{"formula": "Hf4AlN4", "sg": "I4/m", "case": "P = 4 GPa", "xc": "GGA-PBEsol", "remark": "without LO-TO splitting", "highest Γ-point phonon frequency [1/cm]": 578}
{"formula": "Mn4CdMgTe6", "sg": "P3m1", "case": "at the lattice parameters of MgCdZn4Te6", "xc": "MS0", "total magnetic moment per atom [Bohr magnetons per atom]": 1.67}
{"formula": "Ga3InZn2O8", "sg": "R-3m", "xc": "TASK", "electron band mass [mₑ]": 0.28}
{"formula": "CdZnTe2", "sg": "Pmm2", "case": "-2% biaxial strain in the (001) plane", "xc": "r²SCAN", "elastic strain energy [meV/atom]": 4.298, "⟨σ_∥⟩ (tension positive) [GPa]": -1.107}
{"formula": "SiSn", "sg": "R-3m", "case": "+1% uniaxial deformation along [0001]", "xc": "MACE-MPA-0 (machine-learned potential)", "elastic strain energy [meV/atom]": 0.696, "stress along the uniaxial loading direction (positive for tension) [GPa]": 0.824}
{"formula": "Li2Pb2Se3", "sg": "C2/m", "xc": "r²SCAN", "atomic volume [A^3/atom]": 25.9}
{"formula": "InBY4Sb6", "sg": "Cm", "xc": "MS-B86bl", "remark": "doubtful: it includes the strain energy of another functional's geometry", "E_form [eV per atom]": -0.31}
{"formula": "NiAu3", "sg": "P4/mmm", "case": "-1.5% biaxial strain in the (001) plane", "xc": "GGA-PBEsol", "remark": "without LO-TO splitting", "highest Γ-point phonon frequency [1/cm]": 221}
{"formula": "PtPd4La", "sg": "Cmmm", "xc": "LDA", "remark": "doubtful: it includes the strain energy of another functional's geometry", "E_form [eV per atom]": -0.58}
{"formula": "PtCuF6", "sg": "R-3", "case": "-1% uniaxial deformation along [0001]", "xc": "r²SCAN", "lattice parameter along the a axis [Å]": 4.969, "c lattice constant [Å]": 13.61, "D_calc [g/cm³]": 6.376, "mean distance to the closest neighbouring atom [Å]": 1.956, "min. Pt–1NN distance [Å]": 1.952, "longest Pt–X distance (X = first-shell neighbor) [Å]": 1.952}
{"formula": "PdCu4Sb", "sg": "F-43m", "case": "+1.12% shear strain between [001] and [110]", "xc": "GGA-PBEsol", "lowest optical phonon frequency at Γ (imaginary shown as negative) [1/cm]": 35.45}
{"formula": "NbRh2Al3", "sg": "P4/mmm", "xc": "LDA", "E_form [eV per atom]": -0.83}